Calculated properties

## Sc7Pd2Te2 (Imm2)
DFT (PBEsol) results
average volume per atom: 21.8 A^3/atom